Simulation summary

[optB88-vdW on rev-vdW-DF2 geometries] bare Cu(111), ordered monolayer of the carboxylic acid C5H10O2 (R-COOH → RCOO* + ½ H2, R = butyl), 5.21 molecules per nm², 2 per cell (remark: not checked against measurements): reaction energy per molecule relative to the uncoated surface and gas-phase molecules (negative = favorable) = -1.10 eV
[BEEF-vdW on rev-vdW-DF2 geometries] adsorbate-free monoclinic HfO2(-111) surface, ordered monolayer of the thiol C6H6S (R-SH → RS* + H*, R = phenyl, H* on a surface anion), packing density 4.58 molecules/nm², 2 per supercell (remark: not checked against measurements; protons moved, so the layer isn't quite the equation's product): reaction energy per molecule relative to the uncoated surface and gas-phase molecules (negative = favorable) = -0.80 eV
[BEEF-vdW on rev-vdW-DF2 geometries] alpha-phase Al2O3 with a clean exposed (0001) plane, ordered monolayer of the phosphonic acid C4H11O3P (R-PO(OH)2 → RPO3H* + H*, R = butyl, H* on a surface anion), packing density 3.41 molecules/nm², 2 per supercell (remark: not checked against measurements; protons moved, so the layer isn't quite the equation's product; includes a rearrangement of the surface): reaction energy per molecule relative to the uncoated surface and gas-phase molecules (negative = favorable) = -3.32 eV